Computed values

tetragonal Sr₂PdGa₄Ge₃ (P4̄m2) by r²SCAN => mean atomic volume 21.1 A^3/atom